| compound | symmetry | functional | K_0 [GPa] |
|---|---|---|---|
| LiErTa | P63/mmc | PET-OMat-S (machine-learned potential) | 66 |
| Ge5SiN8 | I-4 | MACE-MPA-0 (machine-learned potential) | 187 |